| compound | space group | method | calculated band gap E_g [eV] | observed |
|---|---|---|---|---|
| MgTe | P42/mnm | GW (G0W0@r2SCAN) | 4.06 | MgTe (phase not stated): band gap = 3.49 eV |